Calculated properties

a-InGaZnO4, nearest metal to an H on metal at an O vacancy holding one H (charge +1); LAK on r2SCAN geometries (remark: such values missed their lab check; a learned potential made the glass; some sites include a lasting rearrangement of the glass); size of the quadrupole coupling C_Q of ⁷¹Ga (mean over 22 sites where that is Ga) 14.4 MHz; size of the quadrupole coupling C_Q of ⁷¹Ga (lowest of 22 sites where that is Ga) 5.7 MHz; size of the quadrupole coupling C_Q of ⁷¹Ga (highest of 22 sites where that is Ga) 21.6 MHz; scatter (1σ) of the size of the quadrupole coupling C_Q of ⁷¹Ga (over 22 sites where that is Ga) 4.7 MHz; size of the quadrupole coupling C_Q of ⁷¹Ga (mean over the 15 sites where it's bonded to 3 O and 1 H) 12.9 MHz; size of the quadrupole coupling C_Q of ⁷¹Ga (mean over the 7 sites where it's bonded to 4 O and 1 H) 17.7 MHz